Calculated properties

CaGaC3 (#194) was studied in r2SCAN, where its magnetization M equals 0.0 Bohr magnetons per atom.

Within HSE06, Pr2MoB2O9 (#2) (remark: 4f moments left out) is found to have a magnetization M of 0.0 Bohr magnetons per atom.